Calculated properties

gaseous GeMeBr2, name: dibromo(methyl)germanium | binary-encounter-Bethe (BEB) theory on Hartree-Fock orbitals with an ωB97M-V threshold (remark: this method missed its lab check) | maximum total EI cross section: 14.0 Å²
Ge, pair made of nitrogen on a lattice site and indium on a lattice site, at the measured lattice, charge -1, spin 1/2, about C3v symmetry, nucleus: Ge with 4 Ge at 2.44 to 2.50 Å, 2.5 Å from the atom with the most spin, mean of 6 alike | DD-PBE0 on HSE06 geometries (remark: the cell is far too small for this state; sensitive to the k-mesh; rough, as it's sensitive to the k-mesh; the isotropic part lacks core polarization) | isotropic component of the germanium-73 hyperfine tensor: -13.6 MHz | ⁷³Ge anisotropic hf coupling A_aniso (A∥ = A_iso + 2A_aniso): -0.56 MHz
AlN, pair made of substitutional scandium on the aluminum site and substitutional beryllium on the aluminum site, charge +1, spin 1, about C1 symmetry, nucleus: Al with 4 N at 1.86 to 1.89 Å, 1.89 Å from the atom with the most spin | r2SCAN on HSE06 geometries (remark: the isotropic part lacks core polarization) | ²⁷Al isotropic hyperfine coupling constant: -13.6 MHz | ²⁷Al anisotropic hyperfine constant b (A∥ = a + 2b): 0.32 MHz
InP [F-43m], ordered alloy with B on 1 of 8 In sites, neutral In7BP8 cell of symmetry F-43m, in shear on (111) along [11-2], other stresses relaxed | RPBE | τ_true(γ = 1.4%): 0.36 GPa | τ_true(γ = 3.5%): 0.87 GPa | τ_true(γ = 7%): 1.65 GPa | τ_true(γ = 10.5%): 2.30 GPa | τ_true(γ = 14%): 2.83 GPa | τ_true(γ = 17.5%): 3.25 GPa
bare monoclinic HfO2(-111), C atom (bonded to 3 H and N; C-N 1.46 Å) of intact adsorbed Zr(NMe2)4, coverage 0.76 per nm² | r2SCAN ΔSCF on r2SCAN+rVV10 geometries (remark: its lab check passed, but had no case like this) | C 1s binding energy (referenced to the vacuum level of the adsorbate-free surface, calibrated to one measured line): 290.86 eV
tetragonal TiSrO3 [I4/mcm], substitutional molybdenum on the titanium site, net spin 1 μB at charge +1 and 2 μB at charge 0 | HSE06 (remark: depends on the cell's size; may include a distortion of the host itself; such energies were too low in their lab check) | vertical photoionization energy for electron emission from charge state 0: 1.49 eV | classical (Franck-Condon) emission energy for radiative hole capture at charge 0: 1.86 eV
cubic BAs [F-43m], pair made of a boron-site vacancy and substitutional beryllium on the boron site, in its lowest form at each charge | HSE06 (remark: the spin is unsure; not checked against measurements) | acceptor ionization energy (-/0): 0.42 eV | rate of change with pressure of E_T − E_V for the (0/-1) level: -6 meV/GPa | pressure coefficient of E_C − ε(0/-1): 0 meV/GPa
clean Si(001)-2×1, reaction Al(CH3)3(g) → Al(CH3)2* + CH3* (dissociative adsorption; the two halves go to neighbouring atoms of two dimers in one row) at whichever two nearby dimer atoms give the lowest path (bare Si and bare Si), 2.36 nm² cell | HSE06-D3(BJ)//r2SCAN+rVV10 (remark: not checked against measurements) | ΔE_ads of the pre-reaction complex (negative when bound): -1.03 eV | energy of reaction from the separated reactants to the product, minimized over the sites tried: -2.76 eV
HfSi-on-HfSi(210) thermal ALD (Si-terminated surface, b < c < a) with HfCl4 in the first half-cycle and Si3H8 in the second, doses: 10 Pa for 2 s then 100 Pa for 10 s, with 5 s purges | a mean-field microkinetic model on optB88-vdW//rev-vdW-DF2 (worse than guessing on published processes) (remark: this model missed its lab check; no growth of HfSi; that may be false, as this functional puts deposition too far uphill) | net growth per cycle (GPC) of Hf at 400 °C: 0.00 atoms/nm² | net growth per cycle (GPC) of Si at 400 °C: 0.00 atoms/nm²
Pd(111) (clean surface), O atom (bonded to H and C) of intact adsorbed HCOOH, coverage 0.95 per nm² | r2SCAN ΔSCF on r2SCAN+rVV10 geometries (remark: not checked against measurements) | O 1s CLS with the bare substrate's work function added, vs. gaseous HCOOH (O site bonded to H and C): -2.36 eV | initial-state part of the O 1s shift (relative to O bonded to H and C in gaseous HCOOH, after adding the adsorbate-free surface's work function): 0.87 eV | final-state (screening) part of the O 1s shift (relative to O bonded to H and C in gaseous HCOOH, after adding the adsorbate-free surface's work function): -3.23 eV
amorphous multicomponent oxide with In, Ga and Zn cations in a mole ratio of 3:1:1, In atom (bonded to 6 O; 2.60 Å from the defect) at an O vacancy holding two H (charge +2; as one H on metal and a hydroxyl; the missing O was bonded to 1 In and 2 Ga; nearest metals Ga at 1.9 Å, Ga at 2.2 Å, In at 2.8 Å, In at 3.4 Å and In at 3.5 Å) | HSE06 on r2SCAN geometries (remark: such values missed their lab check, which had only other elements; a learned potential made the glass) | ¹¹⁵In quadrupolar coupling constant C_Q: 342 MHz
surface reaction Al(Me-amd)Cl2(ads) → Al(Me-amd)Cl(ads) + Cl(ads) on RuAl(110) with Al/Ru termination, Me-amd: N,N'-dimethylacetamidinate | harmonic transition-state theory on optB88-vdW//rev-vdW-DF2 (remark: the same calculation in rev-vdW-DF2 missed its lab check on barriers) | log10(k_1/s⁻¹), forward step, T = 200 °C: 11.1 | log10(k_1/s⁻¹), forward step, T = 300 °C: 11.3 | log10(k_1/s⁻¹), forward step, T = 400 °C: 11.4 | log10(k_rev/s⁻¹) at 300 °C, per site at unit coverages: 9.8 | log10 of the reactive sticking coefficient at 300 °C: 0.0
gas-phase ligand exchange Ir(Me-amd)(CO)2 + SiH2Cl2 → IrCl(CO)2 + SiH2ClN(C(CH3)(NCH3))(CH3), Me-amd: N,N'-dimethylacetamidinate | transition-state theory with Eckart tunneling on r2SCAN-D4//ωB97X-D3(BJ) (remark: not checked against measurements) | common logarithm of the high-pressure limiting rate coefficient in cm³ molecule⁻¹ s⁻¹ at 100 °C: -23.8 | common logarithm of the high-pressure limiting rate coefficient in cm³ molecule⁻¹ s⁻¹ at 200 °C: -22.3 | common logarithm of the high-pressure limiting rate coefficient in cm³ molecule⁻¹ s⁻¹ at 300 °C: -21.2 | common logarithm of the high-pressure limiting rate coefficient in cm³ molecule⁻¹ s⁻¹ at 400 °C: -20.5
amorphous multicomponent oxide with In, Ga and Zn cations in a mole ratio of 2:3:1, O atom (bonded to 1 In and 3 Ga; 3.05 Å from the defect) at interstitial H (charge +1; as a hydroxyl; nearest metals Ga at 2.5 Å, In at 2.6 Å, Ga at 2.7 Å, In at 2.9 Å and Ga at 2.9 Å) | r²SCAN (remark: such values missed their lab check; a learned potential made the glass) | NQCC C_Q for ¹⁷O: 4.66 MHz | quadrupolar asymmetry: 0.04
dried amorphous SiO2, with strained, exposed Si and 1.4 free OH per nm², N atom (bonded to 2 C and Si, and to Si of the surface) of intact adsorbed SiH2(NEt2)2, coverage 0.69 per nm² | r2SCAN ΔSCF on r2SCAN+rVV10 geometries (remark: its lab check passed, but had no case like this; one small patch, and a learned potential made the glass; the surface is metastable, as it has a lower form; at best metastable, as a reacted form is lower) | N 1s binding energy (referenced to the vacuum level of the adsorbate-free surface, calibrated to one measured line): 405.86 eV
ZnO, pair made of substitutional sulfur on the oxygen site and substitutional silver on the zinc site, charge 0, spin 1/2, about C3v symmetry, nucleus: Zn with 4 O at 1.97 to 2.02 Å, 4.69 Å from the atom with the most spin | DD-PBE0 on HSE06 geometries (remark: the isotropic part lacks core polarization) | isotropic part of the zinc-67 hyperfine coupling: 2.77 MHz | axial component (A∥ − A_iso)/2 of the ⁶⁷Zn hyperfine tensor: 0.50 MHz
a-InGaO (In:Ga = 2:1), O atom (bonded to 3 In and 1 Ga; 2.77 Å from the defect) at interstitial H (charge -1; as a hydroxyl; nearest metals In at 2.5 Å, Ga at 2.7 Å, In at 2.8 Å, In at 2.8 Å and Ga at 2.9 Å) | HSE06 on r2SCAN geometries (remark: such values missed their lab check; a learned potential made the glass; it may ionize in a larger cell; metals trap two of the electrons, and in HSE06 such forms are almost never as stable as charge +1; includes a lasting rearrangement of the glass) | NQCC C_Q for ¹⁷O: 2.10 MHz
amorphous multicomponent oxide with In, Ga and Zn cations in a mole ratio of 3:2:1, O atom (bonded to 4 In at 2.07 to 2.30 Å), defect-free, quenched sample 6 | LAK on r2SCAN geometries (remark: such values missed their lab check; a learned potential made the glass) | NQCC C_Q for ¹⁷O: -1.48 MHz
2H-MoS2 [P63/mmc], pair made of a sulfur-site vacancy and substitutional nitrogen on the sulfur site, 2H polytype, at the measured lattice, charge -1, C3v symmetry | HSE06 | mean N–Mo distance (defect N to 3 Mo neighbours): 1.936 Å
a-GaZnO (Ga:Zn = 1:5), Zn atom (with a share of the trapped electrons; neighbours O at 1.92 and 2.05 Å; nearest metal Zn at 2.41 Å; 1.84 Å from the defect) at an O vacancy holding one H (charge -1; as H on metal; the missing O was bonded to 4 Zn; nearest metals Zn at 1.6 Å, Zn at 1.8 Å, Zn at 1.8 Å, Zn at 2.5 Å and Zn at 3.4 Å) | r2SCAN ΔSCF (remark: not checked against measurements; a learned potential made the glass; metals trap two of the electrons, and in HSE06 such forms are almost never as stable as charge +1; without the cell's charged background, about 0.2 eV higher per unit of positive charge) | core-electron binding energy shift ΔCEBE of Zn 2p from the Zn mean in the defect-free film: 0.18 eV
W(110)/a-SiO2/W(110) MIM structure with 1.8 added oxygen atoms per nm², O atom (bonded to 1 Si at 1.66 Å and 3 W at 2.12 to 2.34 Å; 2.8 Å from the defect's centre; 1.5 Å outside the electrode's outer plane) at interstitial O (1.2 Å outside the electrode's outer plane) in a stack | r²SCAN (remark: one small model of the interface; the stack has a lower, rebuilt form) | oxygen net charge from Bader partitioning of the ground-state density: -1.48 e
Cu [Fm-3m], Ni randomly substituted for Cu, 25.0 per 100 lattice sites | PBEsol | typical spacing from one nickel atom to the closest other nickel atom: 2.46 Å | typical interatomic distance from nickel to the closest copper atom: 2.47 Å | typical spacing from one copper atom to the closest other copper atom: 2.48 Å
bixbyite In2O3 [Ia-3], substitutional gallium on the indium site, in its lowest form at each charge | HSE06 (remark: the supercell may bias an open shell's anisotropy; not checked against measurements) | lower bound over defect orientations of the formation energy change per unit tensile biaxial strain in the (001) plane, charge +1, Fermi level at VBM: 32 meV/% | (dE_f/dε_∥)_max over orientations, (001) biaxial strain, tension positive, q = +1, E_F = E_VBM: 113 meV/% | strain derivative of the defect formation energy for uniaxial stress along [110] (tensile strain positive), charge state +1, E_F at the VBM, minimum over defect orientations: 7 meV/% | formation energy change per unit tensile strain under [110] uniaxial stress, highest value over orientations, q = +1, E_F at the valence band maximum: 42 meV/%
reaction of AlH(CH3)2 with PH3 to form AlH(CH3)(PH2) and CH4 in the gas phase | transition-state theory with Eckart tunneling on PW6B95-D3(BJ)//ωB97X-D3(BJ) (remark: the same calculation in ωB97M-V missed its lab check on rates) | common logarithm of the high-pressure limiting rate coefficient in cm³ molecule⁻¹ s⁻¹ at 100 °C: -24.6 | common logarithm of the high-pressure limiting rate coefficient in cm³ molecule⁻¹ s⁻¹ at 200 °C: -22.3 | common logarithm of the high-pressure limiting rate coefficient in cm³ molecule⁻¹ s⁻¹ at 300 °C: -20.7 | common logarithm of the high-pressure limiting rate coefficient in cm³ molecule⁻¹ s⁻¹ at 400 °C: -19.5
the aqueous cleavage of the Al-O bond of Al(OH)2(H2O)-OSi(OH)3 (a cluster model of a silicate of Al) by HF with H3O⁺, 3 further explicit waters, etchant at 1 mol/L, its parts already together, a path on which the metal first binds the new group | ωB97M-V/SMD//B3LYP-D4 (remark: this method missed its lab check; the metal has fewer neighbors than in many solids, so may react far more easily than its film; the metal may hold too few waters; ωB97M-V's barriers on metals are below measured ones; forms with a further bridge, which can be much lower, were left out) | continuum solvation term of the activation Gibbs energy ΔG‡ at 25 °C: -74.0 kJ/mol | ZPE correction to the activation free energy at 25 °C: -0.6 kJ/mol | ΔH‡_thermal (25 °C, excl. ZPE): -4.2 kJ/mol | activation entropy term −TΔS‡ at 25 °C: 8.3 kJ/mol
P on Ge's site with added H near the interface of pseudomorphic Si0.5Ge0.5 on Si(001), 3.5 Å into the Si0.5Ge0.5 from interface 1 | HSE06 (remark: one site in one model; shallow levels aren't counted; the passivant doesn't stay bonded at the defect) | charge state with the lowest formation energy at every Fermi level in the Si0.5Ge0.5 gap: 0.00 e
a-InZnO (In:Zn = 1:5), Zn atom (bonded to 4 O; 2.49 Å from the defect) at an O vacancy (charge +2; the missing O was bonded to 2 In and 2 Zn; nearest metals In at 2.2 Å, Zn at 2.2 Å, In at 2.4 Å, Zn at 2.5 Å and Zn at 3.2 Å) | HSE06 on r2SCAN geometries (remark: such values missed their lab check; a learned potential made the glass; the structure isn't a minimum in HSE06) | C_Q(⁶⁷Zn): 24.2 MHz
SnO2 with an amorphous structure, one triplet O2 molecule, at one cell's lowest site, centred 1.83 Å from the nearest atom of the undisturbed glass, closest contact O to O 2.38 Å | r2SCAN+rVV10 (remark: not checked against measurements; a learned potential made the glass; the search can miss sites where the gas takes an electron or reacts) | dissolution energy (referenced to the free gas, negative if favorable): 1.62 eV | change in zero-point energy on dissolution: 0.07 eV
Mo [Im-3m], Cu-N pair (Cu on Mo's site and interstitial N), 108-site supercell, 1.92 Å apart, sharing 4 host neighbours, N beside 5 Mo | r²SCAN | relaxation volume change ΔV_rel on pairing: -2.2 Å³ | max. displacement of a matrix atom: 0.30 Å | net Bader charge of copper: -0.20 e | shortest Cu-Mo interatomic distance: 2.58 Å | off-center displacement of Cu: 0.44 Å | net Bader charge of nitrogen: -1.45 e
Mg cluster with 5 atoms on Ru(0001), unreacted with the surface | RPBE (remark: the same calculation in r2SCAN+rVV10 missed its lab check) | E(heaped or upright) − E(flat-lying): 0.79 eV
Nb4N3 [I4/mmm], Au migration by the vacancy mechanism, on Nb's site, paired with a vacancy of Nb | r²SCAN (remark: not checked against measurements) | vacancy–solute binding energy, positive for attraction: 0.94 eV
the reaction CNH* → NH* + C* on Si/Ti-terminated Ti5Si3(0001) | RPBE//rev-vdW-DF2 (remark: not checked against measurements; the program warned about an electronic state; an adsorbed atom has sunk below the surface) | reaction energy for separately adsorbed reactants and products: -3.38 eV